Simulation summary

| Crystal | Case | Method | Remark | C_Q(⁶⁷Zn) [MHz] | ηQ |
|---|---|---|---|---|---|
| amorphous In-Ga-Zn oxide (In:Ga:Zn = 1:3:6) | Zn atom (bonded to 4 O at 1.91 to 2.01 Å), defect-free, quenched sample 7 | DFT-r2SCAN | such values missed their lab check; a learned potential made the glass | -15.4 | 0.79 |
| amorphous oxide of In and Zn in the atomic ratio 1:5 | Zn atom (bonded to 4 O at 1.91 to 2.01 Å) (the lower in coupling of 2 such), defect-free, quenched sample 3 | DFT-r2SCAN | such values missed their lab check; a learned potential made the glass | 17.3 | 0.25 |